Simulation summary

We ran r²SCAN on Ta2V3B6 (space group Cmmm) and found that its modulus of elasticity in shear is 231 GPa, its Young modulus is 548 GPa, its Poisson's ratio is 0.19, its density ρ is 9.18 g/cm3, its bulk modulus under hydrostatic loading is 290 GPa and its elastic anisotropy index Aᵁ is 0.10.
When TiFeCoGe (space group F-43m) is calculated with r²SCAN, the average QTAIM atomic volume of Ti is 9.1 Å3, the average QTAIM atomic volume of Fe is 12.4 Å3, the average QTAIM atomic volume of Co is 12.6 Å3 and the average QTAIM atomic volume of Ge is 14.7 Å3.
When Ga11O15N (space group P1) is calculated with r²SCAN, the average QTAIM atomic volume of Ga is 7.6 Å3, the average QTAIM atomic volume of O is 12.2 Å3 and the average QTAIM atomic volume of N is 12.2 Å3.
We ran r²SCAN+SOC on Rb4AuH3 (space group Pmmm) and found that its band gap Eg including spin-orbit coupling (r2SCAN) is 2.12 eV.
When Ir3Ge7 (space group Im-3m) is calculated with r²SCAN, the electronic DOS at the Fermi energy is 0.066 per eV per atom.
When Ca2Cu2Zn (space group Immm) is calculated with r²SCAN, the bare Drude plasma energy is 5.03 eV, the minimum unscreened plasma energy over polarizations is 3.68 eV, the lowest plasmon excitation energy is 11.00 eV, the −ε1/ε2 at 633 nm is 1.5, the total solar absorptance of an opaque surface is 28 % and the T_lum (film thickness 10 nm) is 45 %.
We ran r²SCAN on Li2Au (space group Pnma) and found that its electron occupation of the 5d subshell per gold atom is 9.8 and its Au 5d-band center vs. EF (occupied states) is -4.62 eV.
When BaAg2GeSe2S2 (space group C2) is calculated with r²SCAN+rVV10, the calculated Eg^dir is 0.75 eV.